DFT results

Compound, Symmetry, Case, Theory, Remark, Result
AgNi3Ru2, #123, fixed Fe2Ni3Ag cell, r²SCAN, doubtful: it relaxed to a cell whose proportions differ from the given one's by over 8%, minimum optical phonon frequency ω_min at the Γ point (imaginary modes negative) 109.6 cm-1
CaNi3Zn2, P6/mmm, -, LDA, -, atomic volume 13.7 Å^3/atom
Ga6SbAs5, #8, -, GGA-PBEsol, -, minimum optical phonon frequency ω_min at the Γ point (imaginary modes negative) 46.60 cm-1
AgYBaSSe2, #63, -, GGA-PBEsol, -, atomic volume 24.8 Å^3/atom
Pb3SnS4, C2/m, -0.75% biaxial strain in the (001) plane, GGA-PBEsol, "doubtful: differences from other cells or methods may come from unequal k-meshes, smearings or other settings", minimum optical phonon frequency ω_min at the Γ point (imaginary modes negative) 50.26 cm-1
ordered In0.6Ga0.2Al0.2P, #160, -, GGA-PBEsol, -, directionally averaged hole effective mass (harmonic mean) 0.198 m₀; Hill shear modulus 37.13 GPa; VRH-averaged elastic modulus E 95.23 GPa; C11 127.8 GPa; C12 47.07 GPa
Ru4Ni2Al5Ga, I4/mmm, -, vdW-DF, doubtful: it includes the strain energy of another functional's geometry, formation energy from the elements -0.55 eV atom⁻¹
TaNbV2O10, Amm2, -, r²SCAN, doubtful, average electron effective mass 1.18 m₀